Simulation summary

Compound & Symmetry & Functional & ε$_{1}$ at 633 nm & Imaginary permittivity ε″ at 633 nm \\
\hline
CaGaSn & P3m1, trigonal & r²SCAN & 2.4 & 17 \\
3R-CaSi$_{2}$ & - & r²SCAN & 17 & 7.1 \\
Pd$_{8}$SbAs$_{2}$ & C2/m, monoclinic & r²SCAN & -2.5 & 17 \\
Sr$_{2}$IrCu$_{3}$Ga$_{4}$ & P$\bar{4}$m2, tetragonal & r²SCAN & -13 & 13 \\
ScMgIr$_{4}$Ga$_{2}$ & P4/mmm, tetragonal & r²SCAN & 8.1 & 17 \\
Ti$_{4}$GaGe$_{7}$ & I$\bar{4}$m2, tetragonal & r²SCAN & 11 & 28 \\
Ba$_{2}$Pd$_{4}$Ge$_{3}$As & P$\bar{4}$m2, tetragonal & r²SCAN & -8.4 & 12 \\
Mg$_{3}$PtAl$_{3}$Ge$_{2}$ & P$\bar{6}$2m, hexagonal & r²SCAN & 17 & 28 \\